## tetragonal LaNiPO (No. 129)
r²SCAN+rVV10 results
ΔHf: -2.15 eV/atom

## trigonal CaGe2Cl4 (No. 164)
r²SCAN+rVV10 results
ΔHf: -1.57 eV/atom